First-principles data

unmodified cobalt (0001), ordered monolayer of the carboxylic acid C19H38O2 (R-COOH → RCOO* + ½ H2, R = octadecyl), 5.44 molecules per nm², 2 per cell; BEEF-vdW on rev-vdW-DF2 geometries (remark: not checked against measurements; uncertain by about 0.2 μB); FM slab spin moment difference, coated minus uncoated: 0.0 μB per molecule
unmodified nickel (111), ordered monolayer of the carboxylic acid C7HF5O2 (R-COOH → RCOO* + ½ H2, R = pentafluorophenyl), 3.85 molecules per nm², 2 per cell; rev-vdW-DF2 (remark: not checked against measurements; uncertain by about 0.2 μB); FM slab spin moment difference, coated minus uncoated: 0.2 μB per molecule